DFT results

* OH⁻-induced Si–Si cleavage of Si(SiH3)(OH)F-SiH3 in water (cluster model for Si), microsolvated by 3 extra waters, 1 mol/L etchant, associative route: DLPNO-CCSD(T)/CBS//B3LYP-D4 plus ωB97M-V/SMD solvation (remark: this method missed its lab check) Gibbs energy of the reactant complex relative to the separated reactants (25 °C) -28.2 kJ/mol, Gibbs energy of the first transition state relative to the separated reactants (Si-O forms and 2 H transfers, 25 °C) 24.7 kJ/mol, Gibbs energy of the first intermediate relative to the separated reactants (adduct, 25 °C) -21.5 kJ/mol, Gibbs energy of the second transition state relative to the separated reactants (Si-Si breaks, 25 °C) -3.3 kJ/mol, Gibbs energy of the second intermediate relative to the separated reactants (with the bond broken and a new group on the center, 25 °C) -21.4 kJ/mol, Gibbs energy of the third transition state relative to the separated reactants (H transfer, 25 °C) -20.4 kJ/mol
* otherwise hydrogen-saturated 2×1 silicon (001) surface, band of the Si-Cl stretch of Cl bonded to Si (mixed with the motion of the slab's own bonds; one mode per cell) at the reacting site before the step Cl* + H* → HCl(g) (with one atom from each of two neighbouring top atoms that aren't dimerised (SiH-Cl and GeH-H); each site atom also has an outer H), supercell cross-section 2.4 nm²: r2SCAN+rVV10 (remark: not checked against measurements; this method's intensities are noisy on Si and Ge, and weak ones by twofold or more) infrared intensity (per cell, field normal to the surface) 24 km/mol